Simulation summary

| Compound | Symmetry | Case | Functional | Remark | Result | measured |
|---|---|---|---|---|---|---|
| Li (lithium) | Im-3m | (110) surface, 9.7 Å film | BLYP | - | DOS near E_F (about ±0.2 eV) 0.521 states/eV per atom | - |
| rock-salt MnO | Fm-3m | - | PBE | not the ground state | DOS near E_F (about ±0.2 eV) 0.453 states/eV per atom; mean carrier speed at the Fermi energy 3.448 10⁵ m/s; electron spin polarization in an energy window around E_F 42.72 %; maximum site-projected spin moment 4.321 Bohr magnetons | ordered moment = 5 μB (for Mn, neutron diffraction) |
| MgPb | - | (100) film, about 11 Å thick (on the ordered crystal's own axes) | WC | - | DOS near E_F (about ±0.2 eV) 0.456 states/eV per atom | - |
| CaZn2Sb2 | P-3m1 | - | PBEsol | - | DOS near E_F (about ±0.2 eV) 0.031 states/eV per atom | - |
| HfZrTaS6 | Cm | two-dimensional structure, 1 layer | PBEsol | - | DOS near E_F (about ±0.2 eV) 0.309 states/eV per atom | - |
| anti-CdI2-type Ti2O | P-3m1 | (10-11) surface, 11.4 Å film | PW91 | - | DOS near E_F (about ±0.2 eV) 0.592 states/eV per atom | - |
| NbReSi | P-62m | (10-10) surface, 5.9 Å film | PBEsol | - | DOS near E_F (about ±0.2 eV) 1.006 states/eV per atom | - |
| WRu | R-3m | - | WC | - | DOS near E_F (about ±0.2 eV) 0.930 states/eV per atom; mean carrier speed at the Fermi energy 5.659 10⁵ m/s | - |
| NbWSi4 (100) surface | Cmmm | 9.1 Å film | PBEsol | - | DOS near E_F (about ±0.2 eV) 0.564 states/eV per atom | - |
| TaNbN | P3m1 | - | PBE | - | DOS near E_F (about ±0.2 eV) 0.373 states/eV per atom; mean carrier speed at the Fermi energy 6.492 10⁵ m/s | - |
| NbPSe (100) surface | Immm | 8.6 Å film | PBEsol | - | DOS near E_F (about ±0.2 eV) 0.527 states/eV per atom | - |
| TaW (100) surface | Cmmm | 14.4 Å film | PBEsol | - | DOS near E_F (about ±0.2 eV) 0.931 states/eV per atom | - |
| Ti3NbAl2C2 | P3m1 | - | PBEsol | - | DOS near E_F (about ±0.2 eV) 0.349 states/eV per atom | - |
| tetragonal BaFe2As2 | I4/mmm | (100) surface, 5.9 Å film | PBE | doubtful | DOS near E_F (about ±0.2 eV) 1.341 states/eV per atom | - |
| hexagonal nickel(II) telluride (11-20) surface | - | 7.9 Å film | PBEsol | - | DOS near E_F (about ±0.2 eV) 0.642 states/eV per atom | - |
| bcc molybdenum | - | - | PBE | - | DOS near E_F (about ±0.2 eV) 0.610 states/eV per atom; mean carrier speed at the Fermi energy 8.173 10⁵ m/s | - |